First-principles data

crystal & space group & method & ΔE relative to I4/mcm [meV atom⁻¹] \\
\hline
SrNbO$_{3}$ (strontium niobium oxide) & R$\bar{3}$c, No. 167 & SevenNet-0 (machine-learned potential) & 0.2 \\